Simulation summary

[DFT (r2SCAN)] Hf2Zr2TiCrN6 in C2 (remark: not the ground state): mean distance from Ti to its 6 nearest neighbours = 2.235 Å, mean distance from Cr to its 6 nearest neighbours = 2.164 Å
[rev-vdW-DF2] Ta8MnMo in No. 2: density of states within about 0.2 eV of the Fermi level = 0.909 states/eV per atom